Calculated properties

According to r2SCAN-D4//ωB97X-D3(BJ), the gas-phase dissociative electron attachment e⁻ + Mo(cod) → Mo⁻ + cod (cod: 1,5-cyclooctadiene) (remark: not checked against measurements) has a thermochemical threshold energy at 0 K of 1.46 eV.
At the ωB97M-V//ωB97X-D3(BJ) level, the gas-phase dissociative electron attachment e⁻ + ZrCl3(OtBu) → ZrCl3⁻ + OtBu (remark: not checked against measurements; a ground state's spin is unsure) shows a thermochemical threshold energy at 0 K of 3.71 eV.
At the ωB97M-V//ωB97X-D3(BJ) level, the gas-phase EI fragmentation pathway TaOCl2 + e⁻ → TaCl2 + O⁺ + 2e⁻ (remark: not checked against measurements; a ground state's spin is unsure) shows a thermochemical threshold energy at 0 K of 21.82 eV.
At the ωB97M-V//ωB97X-D3(BJ) level, the gas-phase dissociative ionization e⁻ + ZrCl4(NMe3) → ZrCl4⁺ + NMe3 + 2 e⁻ (remark: not checked against measurements) shows a thermochemical threshold energy at 0 K of 12.36 eV.
At the PBE0-D3(BJ)//ωB97X-D3(BJ) level, the gas-phase EI fragmentation pathway InFI2 + e⁻ → InFI + I⁺ + 2e⁻ (remark: not checked against measurements) shows a thermochemical threshold energy at 0 K of 12.90 eV.
At the r2SCAN-D4//ωB97X-D3(BJ) level, the gas-phase ion-pair formation e⁻ + Si(nBu)F2 → Si(nBu)F⁺ + F⁻ + e⁻ (remark: not checked against measurements) shows a thermochemical threshold energy at 0 K of 9.80 eV.
At the CCSD(T)//ωB97X-D3(BJ) level, the gas-phase dissociative ionization e⁻ + InMe2(OH) → InMe(OH)⁺ + CH3 + 2 e⁻ (remark: not checked against measurements) shows a thermochemical threshold energy at 0 K of 9.34 eV.
At the ωB97M-V//ωB97X-D3(BJ) level, the gas-phase dissociative electron attachment e⁻ + IrMe(CO)3 → IrMe(CO)2⁻ + CO (remark: not checked against measurements) shows a thermochemical threshold energy at 0 K of 0.25 eV.